## MgHgTe2 (Amm2)
GGA-PBEsol results
volume: 33.2 Å³ per atom